With r2SCAN+rVV10, we obtain for a shorted capacitor of wurtzite Al0.67Sc0.33N (0001) between Mo(110) electrodes (8 cation planes thick, ordered alloy with zigzag chains of the rarer cation, bcc Mo strained to fit the film, abrupt single-domain model, with Ta in place of the metal of the electrode's first plane at its top interface, polarized toward the top interface, at the interface that the polarization points toward) (remark: not checked against measurements) an area-normalised count of contacts from film nitrogen to electrode tantalum of 1.2 per nm², a length of the shortest contact between nitrogen in the film and tantalum in the electrode of 2.89 Å, an average N(film)–Ta(electrode) contact distance of 2.89 Å, an area-normalised count of contacts from film aluminum to electrode tantalum of 16.9 per nm², a length of the shortest contact between aluminum in the film and tantalum in the electrode of 2.89 Å and an average Al(film)–Ta(electrode) contact distance of 3.09 Å.